Simulation summary

revTPSS gives Al₂PBr (Pmn2₁, #31) an electron band mass of 0.89 m₀.